DFT results

4H-SiC, chromium on the silicon site, 4H polytype, charge -1, spin 3/2, on the quasi-cubic site of Si, about Cs symmetry, nucleus: C with 3 Si at 1.82 to 1.85 Å and 1 Cr at 2.03 Å, 2.03 Å from the atom with the most spin; HSE06; A_iso(¹³C): -10.1 MHz; dipolar ¹³C hyperfine coupling constant T (A∥ = a_iso + 2T): 1.42 MHz; Voronoi spin population of the atom: 0.006 electrons; l = 0 projected spin population in the atom's PAW sphere: -0.005 electrons; PAW-sphere p spin population of the atom: -0.020 electrons